First-principles data

crystal  space group  case  functional  electron affinity [eV]
P2S3  Pmn2_1  2D form, 2L  r²SCAN  3.58